Calculated properties

| formula | theory | remark | result |
|---|---|---|---|
| PtTeSe on WSe2 | r²SCAN+rVV10 with HSE06 band edges | - | conduction band offset of PtTeSe with respect to WSe₂ -0.918 eV |
| vertical GeI₂/HfSe₃ heterostructure of monolayers | r²SCAN+rVV10 with HSE06 band edges | - | conduction band offset of GeI₂ with respect to HfSe₃ 1.044 eV |
| vertical SnSe/BiOI heterostructure of monolayers | r²SCAN+rVV10 with HSE06 band edges | unreliable, as it has next to no gap | conduction band offset of SnSe with respect to BiOI 1.607 eV |
| vertical ZrSeS/HfSSe heterostructure of monolayers | r²SCAN+rVV10 with HSE06 band edges | - | conduction band offset of ZrSeS with respect to HfSSe -0.070 eV |
| vertical CdPSe₃/In2Se3-tet heterostructure of monolayers | r²SCAN+rVV10 with HSE06 band edges | - | conduction band offset of CdPSe₃ with respect to In₂Se₃-tet 0.131 eV |
| vertical MoTeSe/WSeS heterostructure of monolayers | r²SCAN+rVV10 with HSE06 band edges | - | conduction band offset of MoTeSe with respect to WSeS -0.189 eV |
| vertical GaGeTe/GaS heterostructure of monolayers | r²SCAN+rVV10 with HSE06 band edges | - | conduction band offset of GaGeTe with respect to GaS -0.196 eV |
| vertical MoSTe/GaSe heterostructure of monolayers | r²SCAN+rVV10 with HSE06 band edges | - | conduction band offset of MoSTe with respect to GaSe 0.047 eV |
| vertical BiOBr/WSi₂N₄ heterostructure of monolayers | r²SCAN+rVV10 with HSE06 band edges | - | conduction band offset of BiOBr with respect to WSi₂N₄ -1.927 eV |
| InSe on PtSSe | r²SCAN+rVV10 with HSE06 band edges | - | conduction band offset of InSe with respect to PtSSe -0.169 eV |
| vertical PtSeTe/MoSeTe heterostructure of monolayers | r²SCAN+rVV10 with HSE06 band edges | - | conduction band offset of PtSeTe with respect to MoSeTe -0.209 eV |
| InSe on SiH | r²SCAN+rVV10 with HSE06 band edges | - | conduction band offset of InSe with respect to SiH -1.427 eV |
| Mo0.75W0.25Te2 on PtTeS | r²SCAN+rVV10 with HSE06 band edges | unreliable, as it has next to no gap | conduction band offset of Mo₀.₇₅W₀.₂₅Te₂ with respect to PtTeS 1.086 eV |
| Mo0.5W0.5S2 on WS2 | r²SCAN+rVV10 with HSE06 band edges | - | conduction band offset of Mo₀.₅W₀.₅S₂ with respect to WS₂ -0.221 eV |
| vertical GaTe/ZrSe₃ heterostructure of monolayers | r²SCAN+rVV10 with HSE06 band edges | - | conduction band offset of GaTe with respect to ZrSe₃ 0.975 eV |
| vertical WSeS/Sb₂Te₃ heterostructure of monolayers | r²SCAN+rVV10 with HSE06 band edges | - | conduction band offset of WSeS with respect to Sb₂Te₃ 0.485 eV |